Crystal & Space group & Case & Method & Remark & Result \\
\hline
AuIn$_2$LaO$_6$ & P$\bar{1}$, #2 & - & r2SCAN meta-GGA & - & V/N 13.8 Å3/atom \\
Cd$_2$GeTe$_4$ & I$\bar{4}$, #82 & - & HSEsol & - & V/N 32.1 Å3/atom \\
In$_2$SY$_2$ & R$\bar{3}$m, #166 & biaxial ε$_∥$ = +2%, (0001) plane & OFR2 & - & density of states within about 0.2 eV of the Fermi energy 0.634 states/eV per atom \\
Nb2Si & P63/mmc & on the lattice of Hf2Si & HSE06 hybrid DFT & - & calculated bandgap energy 0.00 eV \\
OSrTeZn & P6$_3$mc, #186 & - & r2SCAN meta-GGA & - & low-frequency dielectric constant 10.9 \\
GaMn & P2$_1$3, #198 & - & DFT-LDA & - & magnetization M 1.22 μB per atom \\
BaFNiP & P4/nmm, #129 & biaxial ε$_∥$ = -1.6%, (001) plane & PET-MAD-S 1.6 (machine-learned potential) & - & V/N 18.5 Å3/atom \\
KLiTe & P$\bar{6}$m2, #187 & - & r2SCAN meta-GGA & - & enthalpy of formation -1.20 eV per atom \\
monoclinic Cu$_2$S$_3$Si & Cc, #9 & uniaxially strained by +3.6% along [001], zero transverse strain & r2SCAN meta-GGA & - & mean nearest-neighbour distance 2.193 Å; shortest bond length from S to its first coordination sphere 2.107 Å; longest S bond length in the first coordination shell 2.362 Å \\
CsH$_2$KPd & R3m, #160 & - & GGA-PBEsol & - & enthalpy of formation -0.23 eV per atom \\
PdSTaTe$_3$ & P3m1, #156 & - & rVV10 & - & density of states within about 0.2 eV of the Fermi energy 0.625 states/eV per atom; VRH shear modulus G 17.74 GPa; Young's modulus (Voigt–Reuss–Hill average) 46.38 GPa; second-order elastic constant C$_{11}$ 96.60 GPa; second-order elastic constant C$_{12}$ 28.69 GPa; second-order elastic constant C$_{13}$ 26.00 GPa \\
Al$_3$AsNP & Imm2, #44 & - & PET-MAD-S 1.6 (machine-learned potential) & - & minimum optical phonon frequency ω$_{min}$ at the Γ point (imaginary modes negative) 115.3 cm^-1; mean κ$_{lat}$ (T = 300 K) 26.13 W/m·K; average lattice thermal conductivity of the isotopically pure crystal at 300 K 26.13 W/m·K \\
MoNb$_2$Pd & P4/mmm, #123 & - & HSE06 hybrid DFT & - & second-order elastic constant C$_{13}$ 160.3 GPa; second-order elastic constant C$_{33}$ 271.3 GPa; second-order elastic constant C$_{44}$ 62.25 GPa; polycrystalline Poisson's ratio ν (Hill average) 0.370; isotropic aggregate V$_P$ 5.460 km/s; transverse sound velocity v$_t$ of the polycrystalline aggregate 2.477 km/s \\
Co$_2$CuNi$_3$ & P$\bar{3}$m1, #164 & in the unit cell of Ti$_3$Co$_2$Cu & r2SCAN+rVV10 & - & density of states within about 0.2 eV of the Fermi energy 1.300 states/eV per atom; spin polarization ratio near the Fermi energy -73.31 %; largest local magnetic moment (spin contribution) 2.202 Bohr magnetons \\
LaHfCu2 & P4/mmm & - & PET-OMat-S (machine-learned potential) & without LO-TO splitting & highest phonon wavenumber at q = 0 (without LO–TO splitting) 148 cm^-1 \\
Ni$_5$Pb & Cmmm, #65 & - & HSE06 hybrid DFT & doubtful: it relaxed to a cell whose proportions differ from the given one's by over 8% & enthalpy of formation 0.04 eV per atom \\
AsCuPdSe & P4/nmm, #129 & - & r2SCAN meta-GGA & - & V/N 22.0 Å3/atom \\
PdSb$_3$Zr$_2$ & P$\bar{4}$m2, #115 & biaxial ε$_∥$ = +1.5%, (001) plane & r2SCAN meta-GGA & - & V/N 22.9 Å3/atom \\
AsNa$_3$S$_4$ & Pmn2$_1$, #31 & - & PBEsol+D3(BJ) & - & V/N 25.5 Å3/atom \\
Br$_5$Cs$_2$MoO & I4mm, #107 & biaxial ε$_∥$ = -3%, (001) plane & PBEsol+SOC & - & magnetization M 0.11 μB per atom \\
TaTiW$_6$ & Cmmm, #65 & - & r2SCAN-L & doubtful: it includes the strain energy of another functional's geometry & enthalpy of formation -0.06 eV per atom \\
CaF$_6$Mn & R$\bar{3}$, #148 & biaxial ε$_∥$ = +0.5%, (0001) plane & HISS & without LO-TO splitting & highest phonon wavenumber at q = 0 (without LO–TO splitting) 677 cm^-1 \\
O$_{12}$Tl$_6$W & R$\bar{3}$, #148 & - & HSE06 hybrid DFT & - & V/N 13.5 Å3/atom \\
Al$_4$AsSb$_3$ & P3m1, #156 & - & GGA-PBEsol & doubtful: the gap is so narrow that the bands may be inverted & directionally averaged hole effective mass (harmonic mean) 0.210 m₀ \\